Bi₂CrS₄ (P2₁/m) | r²SCAN+rVV10 | E_f -0.59 eV per atom
CaAlGe₃ (P3̄m1) | r²SCAN | calculated density 4.19 g/cc | energy above the lowest-energy combination of other phases 13 meV per atom | E_coh 3.86 eV per atom | DOS at the Fermi level 0.05 per eV per atom
Ag₂GaAlO₄ (R3̄m) | r²SCAN | V/N 10.8 Å³ per atom
Ca₅Cr₃O₁₃ (112̄2) (P6₃/m) | r²SCAN | surface energy σ 0.65 J/m2
Cr₂N (Pnnm), double counting: fixed, bands: r2scan, kelvin: 600 | r²SCAN+DMFT at 600 K with a fixed double counting | spectral weight on magnetic ions normalised to the total at the poorer edge of the DMFT energy gap, assigned 0 if there is no gap or a broad band sets it 0.00 %
HfFe₂Si₂ (001) (Pbcm) | r²SCAN | workfunction 4.35 eV
CrNbO₅ (Pnma) | r²SCAN+U+rVV10 | V/N 16.2 Å³ per atom
AgHf₂O₃(BO₃) (P2₁/c) | r²SCAN | theoretical minimum vertical gap between the valence and conduction bands 2.04 eV
Sc₂S₃ (Pbcn) | r²SCAN+rVV10 | V/N 20.4 Å³ per atom
In₂GaAlAs₄ (I4̄) | r²SCAN | incompressibility 65 GPa
B₆As (Pmna) | r²SCAN+rVV10 | magnetic moment per atom 0.00 μB/atom
GeSeS (Cc) | r²SCAN+rVV10 | theoretical minimum vertical gap between the valence and conduction bands 2.53 eV